Calculated properties

The etch step (*Si)(*SiH)2Si(OH) + OH(g) → (*SiH)2Si(OH)2 + *Si• (OH• breaking the Si-Si back bond) on Si(110) capped by a monolayer of H, one on each topmost Si (lateral cell area of 1.25 nm²) was studied in HSE06-D3(BJ)//r2SCAN+rVV10 (remark: not checked against measurements), where its reaction energy referenced to the separated reactants equals -2.41 eV.